First-principles data

formula, symmetry, method, ΔHf [eV atom⁻¹], observed
K2PbI4, Cmmm, HSEsol, -1.23, -
ordered W0.5Mo0.5S2, P-6m2, r2SCAN+rVV10, -0.96, -
Zn2Ti3Ta2O13, P-1, DFT (r2SCAN), -2.88, -
TaReO6, P21, BEEF-vdW, -2.10, -
CsAgTe, P4/nmm, DFT (r2SCAN), -0.74, -
defect chalcopyrite zinc aluminum telluride, -, hybrid DFT (HSE06), -0.61, -
Ir3AuSn4, P63/mmc, DFT (r2SCAN), -0.24, -
BeThN2, Pna21, DFT (r2SCAN), -1.49, -
TaNiTe2, Pmna, DFT (r2SCAN), -0.42, -
CuI, Pnma, HSE06+D3, -0.25, CuI (F-43m): formation enthalpy = -67.8 kJ/mol (298.15 K)
Hf12Ta2CdGa4C8Bi4, P2/m, r2SCAN+rVV10, -0.74, -
ordered BeTe0.5Se0.5, I-42d, DFT (r2SCAN), -0.67, -
ScRu4Ga4, I4mm, DFT (r2SCAN), -0.41, -
Tb6ThSe8, Cmmm, DFT (r2SCAN), -2.06, -
Ba12Ru2O15, C2/m, DFT (r2SCAN), -2.53, -
K5Li3BaMgNi2As4S4, P-1, DFT (r2SCAN), -1.09, -